| crystal | case | functional | Pd-Pd bond length (min) [angstrom] | maximum Pd–Pd bond length [angstrom] | distance from surface Pd to the bonded N atom of the adsorbate [angstrom] |
|---|---|---|---|---|---|
| bare Pd(111) surface | surface Pd atom (bonded to 9 Pd, and to N of the adsorbate; 0.2 Å above the adsorbate-free surface's top heavy atom) beside intact adsorbed SiMe3(NMe2), coverage 0.95 per nm² | r2SCAN+rVV10 | 2.77 | 2.89 | 2.28 |